Calculated properties

Within r²SCAN on HSE06 geometries, a Cu_{Ga} center in hexagonal gallium nitride (charge -1, spin 1/2, about Cs symmetry, nucleus: Ga with 4 N at 1.90 to 1.96 Å, 3.17 Å from the atom with the most spin, mean of 2 alike) is found to have a quadrupole coupling eQVzz/h of ⁶⁹Ga of -14.9 MHz and a net spin on the atom (in its Voronoi cell) of -0.001 electrons.
Within DD-PBE0 on HSE06 geometries, a Ni_{Ga} center in β-gallium oxide (space group C2/m) (charge 0, spin 1/2, on the Ga site with 6 O at a mean 2.00 Å, about C1 symmetry, nucleus: Ga with 6 O at 1.90 to 2.12 Å, 3.04 Å from the atom with the most spin) is found to have a quadrupole coupling eQVzz/h of ⁶⁹Ga of 13.8 MHz and a net spin on the atom (in its Voronoi cell) of 0.000 electrons.